Mn3Ag0.75Cu0.25N (Pm-3m), random alloy by r2SCAN → volume 12.8 Å³/atom
Cu₂Cd₀.₇₅Mn₀.₂₅SiSe₄ (No. 31), chemically disordered alloy by r2SCAN → volume 22.2 Å³/atom
Hg₀.₆₂₉Cd₀.₃₇₁Te (No. 216), chemically disordered alloy by r2SCAN+rVV10 → volume 34.7 Å³/atom
AlPtSr₂ (No. 160) by r2SCAN+rVV10 → volume 33.5 Å³/atom